Simulation summary

Task: estimate the ωB97X-D3(BJ) result for gaseous SnMe2Br2 (name: dibromodimethyltin).
Answer: zero-point energy 2.032 eV

Task: estimate the r²SCAN on r²SCAN+rVV10 geometries result for the reaction Si-O + HCl → Si-Cl + H-O of one molecule with one Si-O bond in P-doped silica glass (PSG, atomic P/Si = 1/8, Si32P4O74 supercell) (at one 1.63 Å bond picked for a low transition state, with the attacked Si bonded to 4 O, and the leaving O to 2 Si at an angle of 137° to the bond) (remark: the same calculation in r2SCAN+rVV10 missed its lab check on reaction energies; the glass is a bond-switching model).
Answer: reaction energy (from the free gas and the empty glass, negative if favourable) 0.72 eV

Task: estimate the rev-vdW-DF2 result for the reaction Ir(hfac)(CO)* → Ir(hfac)* + CO* on Ir(111) (hfac: hexafluoroacetylacetonate) (remark: this method missed its lab check).
Answer: activation barrier from the adsorbed reactant 0.44 eV

Task: estimate the r²SCAN+rVV10 result for the removal of one surface atom as Al(g) on initially bare Al(100), after adsorbing 3.1 O per nm² (1.27 nm² cell) (remark: not checked against measurements; a rebuilt layer, which a real surface needn't reach; an upper bound).
Answer: removal energy (at the easiest site found, with any ligands taken from the surface) 4.21 eV

Q: What does DD-r²SCAN give for Au_Al in AlN (in its lowest form at each charge) (remark: not checked against measurements)?
A: The lowest principal value of the elastic dipole (positive if it expands the crystal) (charge 0) is 9.4 eV, the middle principal value of the elastic dipole (positive if it expands the crystal) (charge 0) is 11.3 eV and the highest principal value of the elastic dipole (positive if it expands the crystal) (charge 0) is 17.3 eV.

Task: estimate the B3LYP-D4/C-PCM result for the second transition state in the aqueous cleavage of the Ge-N bond of Ge(OH)3-NHGeH3 (a cluster model of germanium oxynitride) by HCl (3 further explicit waters, etchant at 1 mol/L, its parts already together, associative path; at this point: Ge-N breaks).
Answer: Ge-N distance (bond to the leaving group) 2.881 Å and magnitude of the imaginary frequency 105 cm-1

Q: What does PBE0-D3(BJ)//ωB97X-D3(BJ) give for ion-pair production of [NH]⁺ and [NH]⁻ from N2H2 by electron impact in the gas phase (parent molecule: diazene) (remark: not checked against measurements; a ground state's spin is unsure)?
A: The thermochemical threshold energy at 0 K is 18.54 eV.

Task: estimate the DFT (r2SCAN) result for the Al_Hf–H_i complex in ordered Hf0.5Zr0.5O2 (space group Pc) (polar orthorhombic phase, Hf and Zr in alternate (001) planes, charge -2, C1 symmetry, atom: the defect's H, with 1 Zr, 5 O and 2 Hf as neighbours).
Answer: single-atom (Einstein) wavenumber (stiffest axis, with all other atoms held) 1534 cm-1, single-atom (Einstein) wavenumber (middle axis, with all other atoms held) 1141 cm-1 and single-atom (Einstein) wavenumber (softest axis, with all other atoms held) 1059 cm-1

Task: estimate the DFT (r2SCAN) result for F on O's site next to a vacancy of Al in alpha-Al2O3 (space group R-3c) (charge -2, atom: O with 3 Al at 1.76 to 1.84 Å, 2.1 Å from the defect).
Answer: Bader charge of O (ground state) -1.64 e and change in the Bader charge of O (from the perfect crystal) 0.03 e

Task: estimate the hybrid DFT (HSE06) result for an adatom of Sb on free-standing pentagonal monolayer PdSe2 (remark: such sites, shapes and spins missed their lab check).
Answer: net spin moment (charge +1) 0.0 μB, distance from the Sb atom to its nearest neighbour, Se (charge +1) 2.54 Å, height of the Sb atom above the sheet's outer atomic plane (charge +1) 0.65 Å, Bader charge of the Sb atom (charge +1) 1.00 e, net spin moment (charge 0) 1 μB and distance from the Sb atom to its nearest neighbour, Se (charge 0) 2.55 Å

Task: estimate the r²SCAN+rVV10 result for Mo(NtBu)2(NMe2)2 adsorbed on bare Ru(0001) (coverage 0.63 per nm², intact) (remark: partly dissociated, with a bond stretched by over 18%).
Answer: deformation energy of the surface 0.52 eV, deformation energy of the adsorbate 6.55 eV, interaction energy of the deformed adsorbate and surface -11.54 eV and nonlocal dispersion term of the adsorption energy -1.93 eV

Q: What does harmonic transition-state theory on r²SCAN+rVV10//rev-vdW-DF2 give for the surface reaction C2H4_ads → CH2CH_ads + H_ads on CoSi(100), Co/Si termination (remark: the same calculation in rev-vdW-DF2 missed its lab check on barriers; the slab's lower magnetic state isn't used)?
A: The log10 of the forward rate constant in s⁻¹ (200 °C) is 1.7, the log10 of the forward rate constant in s⁻¹ (300 °C) is 3.5, the log10 of the forward rate constant in s⁻¹ (400 °C) is 4.8, the log10 of the backward rate constant in s⁻¹ (300 °C, per site at unit coverages) is 4.3 and the log10 of the reaction probability per collision from the gas (300 °C) is -0.5.

Task: estimate the rev-vdW-DF2 result for the band of the rock of CH3 bonded to Si (the highest in wavenumber of 3 such; 3 modes per cell) at the reacting site after the step Ge-H* + SiMe3(NMe2) → Ge-SiMe3* + HNMe2 on H–Ge(100)(2×1) with one Ge–H bond per dimer atom (1.3 nm² cell) (remark: not checked against measurements; the product may have lower forms).
Answer: infrared intensity (per cell, field normal to the surface) 74 km/mol

Task: estimate the r²SCAN + Boltzmann transport with a constant mean free path result for Ru4Al3B2 (space group P4/mmm) (r2SCAN structure) (remark: not checked against measurements).
Answer: transverse orbital magnetoresistance Δρ/ρ (averaged over three axes, with field times mean free path at 100 T nm) 2.8 %, transverse orbital magnetoresistance Δρ/ρ (averaged over three axes, with field times mean free path at 1000 T nm) 69 %, longitudinal orbital magnetoresistance Δρ/ρ (averaged over three axes, with field times mean free path at 100 T nm) 0.52 % and longitudinal orbital magnetoresistance Δρ/ρ (averaged over three axes, with field times mean free path at 1000 T nm) 6.7 %

Task: estimate the scalar-relativistic PBE0 result for an isolated O⁰–Ge⁰ atom pair (lowest electronic state found, spin-unrestricted) (remark: unlike r2SCAN's).
Answer: net number of unpaired spins (0.5 Å apart) 0.00

Q: What does binary-encounter-Bethe (BEB) theory on Hartree-Fock orbitals with an ωB97M-V threshold give for gaseous SnClI3 (name: chlorotriiodotin) (remark: not checked against measurements)?
A: The total electron-impact ionization cross section at 10 eV is 0.0345 Å², the total electron-impact ionization cross section at 12 eV is 1.36 Å², the total electron-impact ionization cross section at 15 eV is 5.20 Å², the total electron-impact ionization cross section at 20 eV is 10.9 Å², the total electron-impact ionization cross section at 30 eV is 17.2 Å² and the total electron-impact ionization cross section at 50 eV is 20.9 Å².

Q: What does PBE0-D3(BJ)/SMD//B3LYP-D4 with no outer waters give for inner-sphere complex formation in water ([HfF(H2O)7]³⁺ + F⁻ ⇌ [HfF2(H2O)6]²⁺ + H2O) (remark: the same calculation in ωB97M-V/SMD missed its lab check; the method's mean absolute error on like measurements is 8.8 log units)?
A: The log10 of the binding constant at 25 °C is 27.2.

Q: What does rev-vdW-DF2 give for Ti(CH3)2/TiN(100) with mixed N/Ti termination?
A: The net Bader charge on the adsorbate is -0.07 e, the work function change on adsorption (one adsorbate per 1.07 nm²) is -0.03 eV and the highest harmonic wavenumber of the adsorbate is 3058 cm-1.

Task: estimate the hybrid DFT (HSE06) result for Fe_Mg in MgO (in its lowest form at each charge) (remark: the supercell may bias an open shell's anisotropy; not checked against measurements).
Answer: transition level above the valence band top at a hydrostatic volume change of -1.5% (+1/0) 3.012 eV, transition level above the valence band top at a hydrostatic volume change of +1.5% (+1/0) 2.968 eV, transition level above the valence band top at -2% biaxial strain in the (001) plane in the most favourable orientation (+1/0) 2.961 eV, transition level above the valence band top at +2% biaxial strain in the (001) plane in the most favourable orientation (+1/0) 2.878 eV, transition level above the valence band top at -1% strain under uniaxial stress along [110] in the most favourable orientation (+1/0) 2.960 eV and transition level above the valence band top at +1% strain under uniaxial stress along [110] in the most favourable orientation (+1/0) 2.923 eV

Q: What does RPBE//rev-vdW-DF2 give for the reaction MoO(PhMe)* → Mo(PhMe)* + O* on Mo(110) (remark: the saddle has no imaginary mode on a rigid slab)?
A: The activation barrier from the adsorbed reactant is 0.62 eV.

Q: What does rev-vdW-DF2 give for isolated Rh atom on defective free-standing ML 1H-TaS2 (one V_S, upper S sublayer) (where it lands from below)?
A: The Bader charge of Rh is -0.27 e, the Hirshfeld moment of Rh is 0.00 μB, the net spin moment is 0 μB, the shortest Rh-S distance is 2.34 Å and the shortest Rh-Ta distance is 2.56 Å.

Q: What does r²SCAN molecular dynamics give for one impact of a neutral 14.3 eV Xe atom on bare Pt(111) (incident at 45° from the normal, on a line that passes 1.17 Å from Pt at the top and 1.94 Å from Pt at the top, slab at 0 K) (remark: not checked against measurements; one trajectory, not a mean)?
A: The number of the slab's bonds left broken is 0.00.

Q: What does ωB97M-V/C-PCM//B3LYP-D4 give for the breaking of the Si-N bond in a cluster model of SiBN, Si(OH)3-NHBH2, on reaction with HF2⁻ in the aqueous phase (3 further explicit waters, etchant at 1 mol/L, associative path) (remark: this method missed its lab check)?
A: The Gibbs energy of the reactant complex relative to the separated reactants (25 °C) is 5.1 kJ/mol, the Gibbs energy of the first transition state relative to the separated reactants (Si-F forms, 25 °C) is 55.5 kJ/mol, the Gibbs energy of the first intermediate relative to the separated reactants (adduct, 25 °C) is 29.1 kJ/mol, the Gibbs energy of the second intermediate relative to the separated reactants (adduct, 25 °C) is 74.6 kJ/mol, the Gibbs energy of the third transition state relative to the separated reactants (Si-N breaks, 25 °C) is 74.3 kJ/mol and the Gibbs energy of the product complex relative to the separated reactants (25 °C) is -48.8 kJ/mol.

Q: What does ωB97X-D3(BJ) give for the transition structure for the gas-phase addition of HCl to the OSiH2OSiH2 ring to form HOSiH2OSiH2Cl (singlet path; second reactant: a molecular model of a siloxane ring of two Si; surface modeled: silica)?
A: The Si-Cl distance (forming bond) is 2.58 Å and the Si-Cl Mayer bond order (forming bond) is 0.48.